DFT results

hexagonal Sr3IrN3 (P6_3/m, #176), (0001) facet, 13.1 Å thick film | PBEsol | workfunction: 2.89 eV